Crystal; Symmetry; Method; Period of the spin spiral, by the generalised Bloch theorem [Å]
GaIr₄Mn; P3̄m1; LDA, by the generalised Bloch theorem; 4